bare Ru(0001) as against amorphous SiO2 with 4.1 × 10¹⁴ OH/cm², initial uptake of dicarbonyl(cyclopentadienyl)(ethyl)ruthenium with no inhibitor, precursor at 10 Pa
functional: transition-state theory on rev-vdW-DF2//r2SCAN+rVV10 (no better than guessing on published processes)
remark: this method missed its lab check on sticking probabilities; first steps on ideal surfaces, not a film's selectivity; one patch of a glass that a learned potential made; the slab has a lower form; this approach missed its lab check on selectivity; uptake on Ru(0001) may be too high; uptake on SiO2 is rough
log10 of the uptake rate ratio of Ru(0001) to SiO2 at 150 °C: 6.7
log10 of the uptake rate ratio of Ru(0001) to SiO2 at 250 °C: 6.4
log10 of the uptake rate ratio of Ru(0001) to SiO2 at 350 °C: 6.2